First-principles data

| Formula | Case | Method | Remark | Result |
|---|---|---|---|---|
| CH3–Si(111) with 100% coverage of the atop sites | surface Si atom (bonded to 3 Si, and to O of the adsorbate; 2.7 Å below the adsorbate-free surface's top heavy atom) beside reacted H2O2 (split into H2O (with no bond to the surface) and O (on Si)), areal coverage of 0.87 per square nanometer | HSE06 ΔSCF on r2SCAN+rVV10 geometries | other products may be lower | Si 2p3/2 core ionization energy (relative to the vacuum level of the surface with no adsorbate, calibrated using one experimental peak) 103.68 eV; Si 2p3/2 binding energy shift relative to the substrate peak 0.53 eV |
| (101) facet of SiO2 in the α-cristobalite phase capped with 4.9 Cl per nm² | surface Si atom (bonded to 3 O and Cl; 1.9 Å below the surface's top heavy atom; one of 4 alike) | HSE06 ΔSCF on r2SCAN+rVV10 geometries | its lab check passed, but had no case like this | Si 2p3/2 core-electron binding energy (CEBE) relative to vacuum after calibration to a single measured line 109.23 eV; Si 2p3/2 binding energy shift relative to the substrate peak 0.16 eV |